First-principles data

## MoIr₃ (space group P6₃/mmc, hexagonal), point defect Be_Ir, 1 in every 18 substituted
r²SCAN+SOC results
density of states within about 0.4 eV of the Fermi energy: 0.611 states/eV per atom

## K2NiF4-type Sr₂RuO₄
HSE06 results
density of states within about 0.4 eV of the Fermi energy: 0.366 states/eV per atom

## C15 TaV2 (space group Fd-3m), Cd substituting for Ta, 1 in 8
r²SCAN+SOC results
density of states within about 0.4 eV of the Fermi energy: 0.945 states/eV per atom

## IrCo₁₀Ni₃ (space group P3m1, trigonal), point defect Mn_Ni (site 2 of 3), 16.7% Mn doping
PBEsol results
density of states within about 0.4 eV of the Fermi energy: 1.057 states/eV per atom
spin polarisation in the vicinity of the Fermi level: -43.02 %
net spin magnetisation per cell: 34.65 Bohr magnetons
maximum site-projected spin moment: 1.761 Bohr magnetons

## Hf₃Si₂ (space group P4/mbm, tetragonal), point defect Cd_Hf (6-fold site), 1 in every 18 substituted
PBEsol results
density of states within about 0.4 eV of the Fermi energy: 0.587 states/eV per atom

## CrPd₁₄Te (space group P4/mmm, tetragonal), point defect Te_Pd⁰ (site 3 of 5), cell size N_atoms = 32
HSE06 results
density of states within about 0.4 eV of the Fermi energy: 0.648 states/eV per atom
spin polarisation in the vicinity of the Fermi level: 3.55 %
maximum site-projected spin moment: 3.666 Bohr magnetons

## Sr₂MgCu₃As₄ (space group C222, orthorhombic), point defect Au_Cu (5-fold site), 1 in every 9 substituted
PBEsol results
density of states within about 0.4 eV of the Fermi energy: 0.153 states/eV per atom

## TiTaNb₂Co₈ (space group P4̄m2, tetragonal)
r2SCAN results
density of states within about 0.4 eV of the Fermi energy: 1.092 states/eV per atom
spin polarisation in the vicinity of the Fermi level: 3.47 %

## Ba6AgN (space group R-3), neutral H interstitial, 32-atom cell
HSE06 results
density of states within about 0.4 eV of the Fermi energy: 0.847 states/eV per atom

## L12 TiAl3 (space group Pm-3m), Hf substituting for Ti, 1 in 8
r²SCAN+D3(BJ)-ATM results
density of states within about 0.4 eV of the Fermi energy: 0.498 states/eV per atom

## Hf4MoC3N2 (space group R-3m)
LDA results
density of states within about 0.4 eV of the Fermi energy: 0.258 states/eV per atom

## Cu6InO8 (space group Fm-3m), Pb substituting for In, 1 in 4
rMS-RPBEl results
density of states within about 0.4 eV of the Fermi energy: 0.426 states/eV per atom

## Co₃TeO₆ (space group R3, rhombohedral), point defect Sr_Co (site 3 of 3), 1 in every 12 substituted
r2SCAN results
remark: not the ground state
density of states within about 0.4 eV of the Fermi energy: 0.294 states/eV per atom
spin polarisation in the vicinity of the Fermi level: -90.69 %
net spin magnetisation per cell: 33 Bohr magnetons
maximum site-projected spin moment: 2.697 Bohr magnetons

## Mn₅CuGe₂ (space group Amm2, orthorhombic)
r2SCAN results
density of states within about 0.4 eV of the Fermi energy: 0.547 states/eV per atom
spin polarisation in the vicinity of the Fermi level: -7.79 %
maximum site-projected spin moment: 3.507 Bohr magnetons
enthalpy of mixing ΔH_mix from the P63/mmc end members Mn₃Ge and Cu₃Ge: 11.44 meV per atom

## Ca₂Ru₃O₈ (space group C2/m, monoclinic)
r2SCAN results
density of states within about 0.4 eV of the Fermi energy: 0.341 states/eV per atom
spin polarisation in the vicinity of the Fermi level: -59.78 %
maximum site-projected spin moment: 1.282 Bohr magnetons

## SrRu₂Ge₂ (space group I4/mmm, tetragonal), point defect Al_Ge, 1 in every 10 substituted
r2SCAN results
density of states within about 0.4 eV of the Fermi energy: 0.467 states/eV per atom